Computed values

- SnGe₂SiSeS₇ in P1: LAK (remark: doubtful: it includes the strain energy of another functional's geometry) E_mix (ref. SnGe₂SiSe₈ and SnGe₂SiS₈, both P2) 7.185 meV per atom
- (010) AgInZrTe₃ surface in P2₁/m, film 10.2 angstroms in thickness: r2SCAN ionization energy 4.80 eV
- MgGeP2 in I-42d, Rh substituting for Ge, 1 in 8: r2SCAN lattice constant a 5.758 Å, c-axis length 10.56 Å, average bond length at the dopant site (4 nearest neighbors) 2.265 Å, relative change in volume per atom -0.461 %
- (110) rock salt lithium iodide surface, film 4.2 angstroms in thickness: LDA (remark: doubtful: it includes the strain energy of another functional's geometry) surface energy γ 0.23 J m-2
- Ti₂In₅ in P4/mbm: r2SCAN D(E) averaged from about 0.4 eV below to about 0.4 eV above E_F 0.618 states/eV per atom
- Zr3InC in Pm-3m: PBEsol ν (Hill average) 0.260
- VMoSi2Ge2 in Aem2: r2SCAN formation energy -0.23 eV per atom
- Mn2Au4Pd3 in C2/m: PBEsol+DMFT (remark: not the ground state) calculated band gap 0.00 eV